We ran r2SCAN on a N-for-O substitution (NO) (next to 2 Cd, 1 Mg and 1 Zn) in ordered Mg0.25Cd0.25Zn0.5O in Pm, no. 6 (6.25% N doping) and found that its total spin moment per cell is 1 Bohr magnetons and its highest spin magnetic moment among all atomic sites is 0.507 Bohr magnetons.
We ran PBEsol on a neutral Y vacancy defect (VY) (site 3 of 3) in Y3Sc2In2N7 in Imm2, no. 44 (28-atom simulation cell) (remark: doubtful: the moment doesn't fit the electron count, so bands are partly filled on this k-mesh) and found that its total spin moment per cell is 0.764 Bohr magnetons and its highest spin magnetic moment among all atomic sites is 0.122 Bohr magnetons.
We ran mBEEF on a Bi-for-Te substitution (BiTe) in K3NbSe2Te2 in Fmm2, no. 42 (substituted fraction x = 1/8) and found that its total spin moment per cell is 0.999 Bohr magnetons and its highest spin magnetic moment among all atomic sites is 0.358 Bohr magnetons.
When Te substituting for Br (next to 2 Ge and 1 Mn) in Mn2GeBr6 in C2/m (1 in 24) is calculated with rVV10, the total spin moment per cell is 39 Bohr magnetons and the highest spin magnetic moment among all atomic sites is 4.511 Bohr magnetons.
When a neutral N vacancy defect (VN) (site 1 of 8) in ordered In0.875Al0.125N in P3m1, no. 156 (48-atom simulation cell) is calculated with B3PW91 (remark: doubtful), the total spin moment per cell is 0.000 Bohr magnetons and the highest spin magnetic moment among all atomic sites is 0.001 Bohr magnetons.
When Au substituting for Si in chalcopyrite MgSiAs2 in I-42d (10% Au) is calculated with PBEsol (remark: doubtful: the moment doesn't fit the electron count, so bands are partly filled on this k-mesh), the total spin moment per cell is 0.706 Bohr magnetons and the highest spin magnetic moment among all atomic sites is 0.083 Bohr magnetons.
We ran r2SCAN+rVV10 on a Co-for-Al substitution (CoAl) in AgCd2AlTe4 in I-42m, no. 121 (substituted fraction x = 1/4) and found that its total spin moment per cell is 2 Bohr magnetons and its highest spin magnetic moment among all atomic sites is 2.180 Bohr magnetons.
When Pt substituting for Mg in zinc-blende MgSe in F-43m (1 in 27) is calculated with vdW-DF-C09, the total spin moment per cell is 2 Bohr magnetons and the highest spin magnetic moment among all atomic sites is 1.018 Bohr magnetons.
When neutral interstitial Sr (Sr_i) in Sr2Zn2Sb2O in P63/mmc, no. 194 (42-atom simulation cell) is calculated with r2SCAN+D3(BJ)-ATM (remark: doubtful), the total spin moment per cell is 0.444 Bohr magnetons and the highest spin magnetic moment among all atomic sites is 0.011 Bohr magnetons.
When a Fe-for-Zn substitution (FeZn) (site 1 of 3) in CdZn5Se6 in C222, no. 21 (substituted fraction x = 1/10) is calculated with r2SCAN, the total spin moment per cell is 4 Bohr magnetons and the highest spin magnetic moment among all atomic sites is 3.441 Bohr magnetons.
When a Zr-for-Ca substitution (ZrCa) in Sr5Ca in Pmmn, no. 59 (substituted fraction x = 1/4) is calculated with HSE06 (remark: doubtful), the total spin moment per cell is 4 Bohr magnetons.
We ran r2SCAN on a Mn-for-Ta substitution (MnTa) (3-fold site) in hexagonal perovskite Ba5Ta4O15 (substituted fraction x = 1/4) and found that its total spin moment per cell is 2 Bohr magnetons and its highest spin magnetic moment among all atomic sites is 1.812 Bohr magnetons.
When an As-for-Te substitution (AsTe) (next to 1 In and 2 Sb) in a sheet of BiInSb2Te6 (substituted fraction x = 1/12) is calculated with PBEsol (remark: doubtful), the total spin moment per cell is 0.307 Bohr magnetons and the highest spin magnetic moment among all atomic sites is 0.021 Bohr magnetons.
We ran LDA on a P-for-C substitution (PC) (site 2 of 2) in AgC2O2 in P21/c, no. 14 (6.25% P doping) and found that its total spin moment per cell is 1 Bohr magnetons and its highest spin magnetic moment among all atomic sites is 0.339 Bohr magnetons.
We ran PBEsol on a Mn-for-Ga substitution (MnGa) (next to 4 N) in Ga3N2As in P63mc, no. 186 (substituted fraction x = 1/24) (remark: doubtful: the moment doesn't fit the electron count, so bands are partly filled on this k-mesh) and found that its total spin moment per cell is 5.101 Bohr magnetons and its highest spin magnetic moment among all atomic sites is 3.905 Bohr magnetons.
We ran PBEsol on a Hf-for-Zn substitution (HfZn) in chalcopyrite ZnSnP2 in I-42d, no. 122 (substituted fraction x = 1/8) (remark: doubtful: the moment doesn't fit the electron count, so bands are partly filled on this k-mesh) and found that its total spin moment per cell is 0.593 Bohr magnetons and its highest spin magnetic moment among all atomic sites is 0.127 Bohr magnetons.
We ran PBEsol on Ca substituting for Cu in CuSiO3 in Pmma (1 in 8) (remark: not the ground state) and found that its total spin moment per cell is 7 Bohr magnetons and its highest spin magnetic moment among all atomic sites is 0.695 Bohr magnetons.
We ran PBEsol on O substituting for N in MnCN2 in R-3m (1 in 16) (remark: doubtful) and found that its total spin moment per cell is 0.093 Bohr magnetons and its highest spin magnetic moment among all atomic sites is 4.039 Bohr magnetons.
We ran r2SCAN on Rb substituting for K in K2RuF2Cl4 in C2/m (1 in 8) and found that its total spin moment per cell is 8 Bohr magnetons and its highest spin magnetic moment among all atomic sites is 1.594 Bohr magnetons.
We ran r2SCAN+D3(BJ)-ATM on a neutral As vacancy (site 2 of 4) in In5Ga2P3As4 in Cm (42-atom cell) (remark: doubtful: the moment doesn't fit the electron count, so bands are partly filled on this k-mesh) and found that its total spin moment per cell is 0.556 Bohr magnetons and its highest spin magnetic moment among all atomic sites is 0.056 Bohr magnetons.
When a Zn-for-Na substitution (ZnNa) (site 2 of 2) in KNa2BiBr6 in R3, no. 146 (substituted fraction x = 1/6) is calculated with N12 (remark: doubtful: the moment doesn't fit the electron count, so bands are partly filled on this k-mesh), the total spin moment per cell is 0.557 Bohr magnetons and the highest spin magnetic moment among all atomic sites is 0.144 Bohr magnetons.
When an As-for-S substitution (AsS) (next to 1 Hf, 1 Sn and 1 Zr) in ordered Hf0.5Zr0.5SnS4 in C2/m, no. 12 (substituted fraction x = 1/32) is calculated with r2SCAN+D3(BJ), the total spin moment per cell is 1 Bohr magnetons and the highest spin magnetic moment among all atomic sites is 0.422 Bohr magnetons.
When a neutral Hf vacancy defect (VHf) (site 1 of 2) in CuInHf2O6 in R3, no. 146 (40-atom simulation cell) is calculated with rVV10 (remark: doubtful: the moment doesn't fit the electron count, so bands are partly filled on this k-mesh), the total spin moment per cell is 1.198 Bohr magnetons and the highest spin magnetic moment among all atomic sites is 0.754 Bohr magnetons.
When a Sr-for-Rb substitution (SrRb) (12-fold site) in Rb3CrH6 in Fm-3m, no. 225 (substituted fraction x = 1/12) is calculated with PBEsol (remark: doubtful), the total spin moment per cell is 11 Bohr magnetons.
We ran LDA on a neutral Se vacancy in KCrSeTe in R3m (28-atom cell) and found that its total spin moment per cell is 23 Bohr magnetons and its highest spin magnetic moment among all atomic sites is 3.844 Bohr magnetons.
When an O-for-N substitution (ON) (site 2 of 4) in SnSi2N4 in Cc, no. 9 (substituted fraction x = 1/16) is calculated with PBEsol, the total spin moment per cell is 0.943 Bohr magnetons and the highest spin magnetic moment among all atomic sites is 0.258 Bohr magnetons.
We ran r2SCAN+rVV10 on a Sc-for-Mg substitution (ScMg) in MgNbOsGa in F-43m, no. 216 (substituted fraction x = 1/8) (remark: doubtful: the moment doesn't fit the electron count, so bands are partly filled on this k-mesh) and found that its total spin moment per cell is 0.693 Bohr magnetons and its highest spin magnetic moment among all atomic sites is 0.211 Bohr magnetons.
When a Ge-for-O substitution (Ge_O) in zircon-type ScVO4 (substituted fraction x = 1/24) is calculated with PBEsol (remark: doubtful: the moment doesn't fit the electron count, so bands are partly filled on this k-mesh), the total spin moment per cell is 1.787 Bohr magnetons and the highest spin magnetic moment among all atomic sites is 0.711 Bohr magnetons.
When Sb substituting for Ca in cubic CaSiO3 perovskite in Pm-3m (1 in 8) is calculated with PBEsol+SOC (remark: doubtful), the total spin moment per cell is 0.311 Bohr magnetons, the highest spin magnetic moment among all atomic sites is 0.128 Bohr magnetons and the largest magnitude of the atomic orbital moment μL is 0.235 Bohr magnetons.
When a P-for-Pb substitution (PPb) in tetragonal PbTiO3 (substituted fraction x = 1/8) is calculated with r2SCAN+rVV10, the total spin moment per cell is 1 Bohr magnetons and the highest spin magnetic moment among all atomic sites is 0.147 Bohr magnetons.
When neutral interstitial W (W_i) in Ba2La2ZnW2O12 in R-3, no. 148 (38-atom simulation cell) is calculated with PBEsol (remark: doubtful: the cell isn't fully relaxed), the total spin moment per cell is 1.466 Bohr magnetons and the highest spin magnetic moment among all atomic sites is 0.990 Bohr magnetons.
We ran LDA on a Nb-for-As substitution (NbAs) in Ge2As2Te5 in P-3m1, no. 164 (substituted fraction x = 1/8) and found that its total spin moment per cell is 1.931 Bohr magnetons and its highest spin magnetic moment among all atomic sites is 1.024 Bohr magnetons.